Calculations on In substituting for Ga in Zr2GaC (R3m) (1 in 7) with HSE06 hybrid DFT yield a ΔE_sub of 0.16 eV.